Compound  System  Functional  ΔEg (HSE06) at 1% in-plane tensile strain [meV]
half-Heusler lithium zinc antimonide  plane: (1 1 1)  HSE06, on r2SCAN+rVV10's cells  -219